Computed values

monolayer Sb2Te3 stacked on monolayer MoTe2 by r²SCAN+rVV10 with HSE06 band edges (remark: this method failed a lab check: barrier for holes) => hole barrier from the lower sheet into the upper 0.0681 eV
monolayer WSeTe stacked on monolayer ZrSe2 by r²SCAN+rVV10 with HSE06 band edges (remark: unreliable, as it has next to no gap; this method failed a lab check: barrier for holes) => hole barrier from the lower sheet into the upper -0.961 eV
monolayer Sb2Te3 stacked on monolayer phosphorene by r²SCAN+rVV10 with HSE06 band edges (remark: this method failed a lab check: barrier for holes) => hole barrier from the lower sheet into the upper -0.160 eV
monolayer MoSeTe stacked on monolayer MoSSe by r²SCAN+rVV10 with HSE06 band edges (remark: this method failed a lab check: barrier for holes) => hole barrier from the lower sheet into the upper -0.543 eV
monolayer WSe2 stacked on monolayer HfS3 by r²SCAN+rVV10 with HSE06 band edges (remark: this method failed a lab check: barrier for holes) => hole barrier from the lower sheet into the upper -1.28 eV
monolayer TiNBr stacked on monolayer MoS2 by r²SCAN+rVV10 with HSE06 band edges (remark: this method failed a lab check: barrier for holes) => hole barrier from the lower sheet into the upper 0.729 eV
monolayer MgCl2 stacked on monolayer SnS by r²SCAN+rVV10 with HSE06 band edges (remark: this method failed a lab check: barrier for holes) => hole barrier from the lower sheet into the upper 4.21 eV
monolayer CaFI stacked on monolayer MoSeS by r²SCAN+rVV10 with HSE06 band edges (remark: this method failed a lab check: barrier for holes) => hole barrier from the lower sheet into the upper 0.747 eV
monolayer MoSi2N4 stacked on monolayer WSi2N4 by r²SCAN+rVV10 with HSE06 band edges (remark: this method failed a lab check: barrier for holes) => hole barrier from the lower sheet into the upper 0.294 eV
monolayer PtTeS stacked on monolayer BiOI by r²SCAN+rVV10 with HSE06 band edges (remark: this method failed a lab check: barrier for holes) => hole barrier from the lower sheet into the upper -0.385 eV
monolayer PtSeS stacked on monolayer WSeTe by r²SCAN+rVV10 with HSE06 band edges (remark: unreliable, as it has next to no gap; this method failed a lab check: barrier for holes) => hole barrier from the lower sheet into the upper 1.84 eV
monolayer InOBr stacked on monolayer Bi2Se3 by r²SCAN+rVV10 with HSE06 band edges (remark: this method failed a lab check: barrier for holes) => hole barrier from the lower sheet into the upper 1.61 eV
monolayer YOI stacked on monolayer CdPSe3 by r²SCAN+rVV10 with HSE06 band edges (remark: this method failed a lab check: barrier for holes) => hole barrier from the lower sheet into the upper 0.632 eV
monolayer WTeSe stacked on monolayer HfS2 by r²SCAN+rVV10 with HSE06 band edges (remark: this method failed a lab check: barrier for holes) => hole barrier from the lower sheet into the upper -1.42 eV
InSe on MoSe2 by r²SCAN+rVV10 with HSE06 band edges (remark: this method failed a lab check: barrier for holes) => hole barrier from the lower sheet into the upper 0.821 eV
monolayer WSi2N4 stacked on monolayer WSTe by r²SCAN+rVV10 with HSE06 band edges (remark: this method failed a lab check: barrier for holes) => hole barrier from the lower sheet into the upper 1.13 eV
HfNI on Bi2Te3 by r²SCAN+rVV10 with HSE06 band edges (remark: this method failed a lab check: barrier for holes) => hole barrier from the lower sheet into the upper -0.359 eV
monolayer PbI2 stacked on monolayer In2Se3-oct by r²SCAN+rVV10 with HSE06 band edges (remark: this method failed a lab check: barrier for holes) => hole barrier from the lower sheet into the upper -0.0657 eV
monolayer MgI2 stacked on monolayer In2Se3-oct by r²SCAN+rVV10 with HSE06 band edges (remark: this method failed a lab check: barrier for holes) => hole barrier from the lower sheet into the upper -0.126 eV
MgAl2S4 on ZrS3 by r²SCAN+rVV10 with HSE06 band edges (remark: this method failed a lab check: barrier for holes) => hole barrier from the lower sheet into the upper -0.680 eV
monolayer InSe stacked on monolayer MoS2 by r²SCAN+rVV10 with HSE06 band edges (remark: this method failed a lab check: barrier for holes) => hole barrier from the lower sheet into the upper 0.203 eV
monolayer WSi2N4 stacked on monolayer PtSSe by r²SCAN+rVV10 with HSE06 band edges (remark: this method failed a lab check: barrier for holes) => hole barrier from the lower sheet into the upper -0.279 eV
monolayer HfSSe stacked on monolayer ZrSe2 by r²SCAN+rVV10 with HSE06 band edges (remark: this method failed a lab check: barrier for holes) => hole barrier from the lower sheet into the upper 0.220 eV
CdI2 on PbI2 by r²SCAN+rVV10 with HSE06 band edges (remark: this method failed a lab check: barrier for holes) => hole barrier from the lower sheet into the upper -0.125 eV